Formula, Symmetry, Case, Method, Remark, Result
CH2N* dissociation to CH2* + N* on the CoSi2(110) surface exposing both Co and Si, -, -, rev-vdW-DF2, not checked against measurements, reaction energy with each species adsorbed separately -0.22 eV
stepped Ni(100) surface with a single Sn adatom at a close-packed step, -, -, transition-state theory on r²SCAN+rVV10 with RPBE's prefactor, this method missed its lab check on barriers, hopping rate per path for step descent at 25 °C 0.00014 s⁻¹; hopping rate per path for step descent at 100 °C 0.25 s⁻¹; hopping rate per path for step descent at 250 °C 1200 s⁻¹; hopping rate per path for step descent at 400 °C 140000 s⁻¹
HfO2, Pca21, "Zr on Hf's site next to a vacancy of O, charge -1, spin 1/2, on the O site with 4 Hf at a mean 2.18 Å, about C1 symmetry, nucleus: O with 2 Hf at 2.01 to 2.08 Å and 1 Zr at 2.21 Å, 2.21 Å from the atom with the most spin", DFT-HSE06, the electron may be partly the host's own, ¹⁷O isotropic hyperfine coupling constant -8.46 MHz; ¹⁷O dipolar hyperfine coupling T (A∥ = a_iso + 2T) -3.85 MHz; ¹⁷O quadrupole coupling constant 1.90 MHz; EFG asymmetry parameter η 0.57; atomic spin population (Voronoi partitioning) 0.053 electrons; site-projected net spin of s character (PAW sphere) 0.001 electrons
Ga2O3 in the amorphous state, -, "one triplet O2 molecule, site of lowest insertion energy in one supercell, nearest atom of the unperturbed glass 2.59 Å from its center, tightest contact O–O 2.58 Å", rev-vdW-DF2 on r²SCAN+rVV10 geometries, not checked against measurements; a learned potential made the glass; the search can miss sites where the gas takes an electron or reacts, "E_sol (vs. free gas, < 0 if bound) 0.13 eV"
amorphous In-Ga-Zn-O (In:Ga:Zn = 1:1:4), -, "O atom (bonded to 1 In, 1 Ga and 1 Zn; to 1 In, 1 Ga and 2 Zn without the defect; 1.60 Å from the defect) at interstitial H (charge -1; as a hydroxyl; nearest metals Zn at 2.3 Å, Zn at 2.7 Å, Zn at 2.7 Å, Ga at 2.8 Å and In at 2.8 Å)", LAK on r²SCAN geometries, "such values missed their lab check; a learned potential made the glass; metals trap two of the electrons, and in HSE06 such forms are almost never as stable as charge +1; includes a lasting rearrangement of the glass", ¹⁷O quadrupole coupling C_Q (eQV_zz/h) 2.96 MHz
Ti diffusion along the Σ13 (31-40)[0001] symmetric tilt grain boundary in hcp Ru, -, -, DFT-PBEsol, the same calculation in r2SCAN missed its lab check, sum of migration energy along [0001] and any defect formation energy 3.39 eV; sum of migration energy along [5-720] and any defect formation energy 3.48 eV
O2 Ti1, "P42/mnm, no. 136", "rutile-type, pulled along [001] with all other stress components at zero", HSE06 on r²SCAN geometries, past the first instability in r2SCAN; on a coarse k-mesh that may miss the band edges, Eg at σ_max(r2SCAN) 2.79 eV
ZnTe (space group F-43m) doped with Sb to 1.1×10²¹ cm⁻³ (6.25% substitution of Te), -, "neutral dopants in a periodic supercell, lattice constants fixed at the undoped r2SCAN+rVV10 values, without SOC", TASK on r²SCAN geometries, the same calculation in HSE06 missed its lab check, "calculated bandgap shift of the undoped host with the same number of holes and a uniform compensating background 0.024 eV; upward shift of the absorption onset energy (pristine host, same hole density, uniform neutralising background) 0.474 eV; optical effective mass of the undoped host with the same number of holes in a jellium background 0.542 m_0; unscreened ħω_p (undoped host, same hole concentration in jellium) 1.68 eV"
Al1 N1, -, "Cr_Al defect, charge +2, spin 1/2, about Cs symmetry, nucleus: N with 1 Cr at 1.79 Å and 3 Al at 1.97 to 2.03 Å, 1.79 Å from the atom with the most spin", r²SCAN on HSE06 geometries, in a test radical the isotropic part was over 25% off the all-electron value, isotropic part of the nitrogen-14 hyperfine tensor -4.11 MHz; ¹⁴N anisotropic hyperfine constant b (A∥ = a + 2b) 2.10 MHz
clean (100) facet of the cubic polymorph of TaN (distorted structure), -, "C atom (bonded to 3 H and Pt; C-Pt 2.12 Å) of intact adsorbed Pt(MeCp)Me3, 0.65 nm⁻² coverage", r²SCAN+rVV10, "the thin slab distorts; the surface is metastable, as it has a lower form; partly dissociated, with a bond stretched by over 18%", minimum bond distance r_min(C–H) 1.09 Å; max. C-H bond distance 1.11 Å; Δz above the uppermost heavy atom of the adsorbate-free surface 2.4 Å
the aqueous cleavage of the Hf-N bond of Hf(OH)3-NHHf(OH)3 (a cluster model of the oxidised surface of a nitride of Hf) by HF with H3O⁺, -, "3 further explicit waters, etchant at 1 mol/L, its parts already together, a path on which the metal first binds the new group", B3LYP-D4/C-PCM, "this method missed its lab check; the metal has fewer neighbors than in many solids, so may react far more easily than its film; the metal may hold too few waters; ωB97M-V's barriers on metals are below measured ones; forms with a further bridge, which can be much lower, were left out", Gibbs energy change at 25 °C on going from the structure at the foot of the ωB97M-V barrier to the one at its top 71.8 kJ/mol
"the second intermediate in the aqueous cleavage of the Si-H bond of Si-H at a corner of a ten-atom cage cut from silicon and capped with H, as on a (111) face (a cluster model of silicon) by water (helped by NH3)", -, "3 further explicit waters, etchant at 1 mol/L, associative path; at this point: with the bond broken and a new group on the center", B3LYP-D4/C-PCM, -, Si–H distance to the leaving group 3.432 Å; new-bond length d(Si–O) 1.660 Å; new bond–leaving group bond angle 38 deg
Si, "Fd-3m, no. 227", "interstitial silicon atom at a 90° Shockley partial dislocation, Burgers vector 1/6⟨112⟩, line along ⟨110⟩, glide plane (111), core structure: glide set, with the single-period reconstruction, one defect per 15.4 Å of line", DFT-r2SCAN, this method missed its lab check; may include the metastable core's own relaxation, "Eb to the dislocation (Eb > 0 attractive), EF at midgap, q_core = 0, q_bulk = +2 2.03 eV; Eb to the dislocation (q = 0, Eb > 0 attractive) 2.15 eV; Eb to the dislocation (q = -1, Eb > 0 attractive) 2.40 eV"
otherwise H-terminated 4H-SiC(000-1), -, "reaction GeH4(g) → GeH3* + H* (dissociative adsorption) at two neighbouring top atoms (bare C and bare C), in-plane supercell area 0.98 nm²", RPBE//r²SCAN+rVV10, not checked against measurements, adsorption energy before reaction (negative if bound) 0.14 eV; energy of the product relative to the separated reactants -3.43 eV
Si on As's site with added H near the interface of Al2O3 on As-terminated In0.5Ga0.5As(001), -, "at a depth of 3.8 Å in In0.5Ga0.5As, measured from interface 1 between its upper As-terminated (001) face and Al2O3", HISS, one site in one model; one charge is only metastable; the passivant doesn't stay bonded at the defect; its depth differs with its charge; the same calculation in HSE06 missed its lab check, thermodynamic charge-state transition energy (0/-1) from the valence band top of In0.5Ga0.5As 1.77 eV; thermodynamic charge-state transition energy (0/-2) from the valence band top of In0.5Ga0.5As 1.26 eV
interstitial Ir in amorphous Si2N2O, -, mean over the most stable site of each cell, PBEsol on r²SCAN geometries, not checked against measurements; a learned potential made the glass; the guest binds to a flaw of the glass in some cells, (0/−) defect level above the top of the valence band 1.21 eV